First-principles data

Within rev-vdW-DF2, SiC adsorbed on Ru/Si-terminated CsCl-type RuSi(110) is found to have a shortest C–Si bond length between adsorbate and surface of 1.80 Å, a shortest C–Ru bond length between adsorbate and surface of 2.13 Å, a shortest Si_ads–Si_surf distance of 2.64 Å, a shortest Si–Ru bond length between adsorbate and surface of 2.70 Å and a C–Si bond length in the adsorbate of 1.80 Å.
Within r²SCAN+rVV10, PhSH adsorbed on TiN(111), with a full layer of O in the places of the next N, and H on one O in three (molecularly adsorbed at 1.08 per nm²) (remark: not checked against measurements; an idealized termination) is found to have an adsorption energy, negative when adsorption is favourable of -0.87 eV.
The reaction [CH3O3S]* + Ru(tmm)(CO)3 → [CH3O3S]Ru(tmm)(CO)2* + CO (Ru(tmm)(CO)3 = tricarbonyl(trimethylenemethane)ruthenium) at a full inhibitor layer of methanesulfonic acid (bound by MeSO3H + OH* → CH3SO3* + H2O; 0.7 per nm²) on methylated a-SiO₂ (SiOCH model) with 2.8 Si-CH₃ and 1.4 OH per nm² (1.45 nm² supercell) was studied in rev-vdW-DF2//r²SCAN+rVV10 (remark: not checked against measurements; one patch of a glass that a learned potential made; the slab may have a lower form), where its reaction energy before product desorption, relative to the separated reactants equals 1.23 eV and its reaction energy from the separated reactants to the separated products equals 1.26 eV.
Within HSE06 on r²SCAN geometries, an O atom (bonded to 3 In and 1 Ga; 2.48 Å from the defect) at an O vacancy holding two H (charge +2; as one H on metal and a hydroxyl; the missing O was bonded to 4 In; nearest metals In at 2.1 Å, In at 2.2 Å, In at 2.3 Å, In at 2.7 Å and In at 3.6 Å) in amorphous In-Ga-Zn-O (In:Ga:Zn = 4:1:1) (remark: such values missed their lab check; a learned potential made the glass; includes a lasting rearrangement of the glass) is found to have a ¹⁷O C_Q of -1.73 MHz.
single-layer SnTe with the SnS-type structure (at +4% strain along the zigzag axis with the other axis held, in a form with no polar shift, on the polar form's lattice) was studied in LDA (remark: not checked against measurements; the polar form is unstable), where its E_tot w.r.t. the polar form equals 0.14 meV per 4-atom cell.
Within PBEsol, P21/c Hf₀.₅Zr₀.₅O₂ (coherent with the (101) plane of the polar phase at +2% biaxial strain, in its own most stable orientation, one SQS supercell (Hf₁₆Zr₁₆O₆₄)) (remark: not checked against measurements) is found to have a shortest pseudocubic lattice parameter of 5.003 Å, an intermediate pseudocubic lattice parameter of 5.103 Å and a largest pseudocubic lattice parameter of 5.135 Å.
Within RPBE, an F interstitial located at the Sigma 5 (310)[001] symmetric tilt boundary in fluorite NiSi₂ (1 solute atom per 0.92 nm²) (remark: not checked against measurements; the fracture surfaces are metastable; the cut leaves faces that lie above the crystal's plain ones) is found to have a change in ideal work of separation per segregant atom, Rice-Wang thermodynamic model, segregant remaining at its as-fractured site (negative if embrittling) of -0.90 eV.
Within HSE06-D3(BJ)//r²SCAN+rVV10, the reaction Ru(C6H6)(chd·H)* + H2 → RuH(C6H6)* + chd·H2 on amorphous Si3N4 with 4.3 NH2 and 4.3 NH per nm², carrying the product of N-H* + Ru(C6H6)(chd) → N-Ru(C6H6)(chd·H)* (1.16 nm² supercell) (remark: not checked against measurements; its edge-sharing tetrahedra may be unusually reactive; one patch of a glass that a learned potential made; other bonds change too; the precursor's own reaction is doubtful; the slab has a lower form) is found to have a reaction energy before product desorption, relative to the separated reactants of -0.50 eV, a reaction energy from the separated reactants to the separated products of 1.48 eV and an energy of desorption of the volatile product of 1.98 eV.